First-principles data

compound & symmetry & case & functional & computed band gap [eV] & measured \\
\hline
LaAuGa2Al4 & P4/mmm & - & r²SCAN+SOC & 0.0 & - \\
AgInTe2 & I-42d & +2.25% uniaxial strain along [110], other dimensions held & DD-RSH-CAM & 1.0 & unstrained AgInTe2 (chalcopyrite, I-42d): band gap = 0.95 eV (thermal gap at 0 K) \\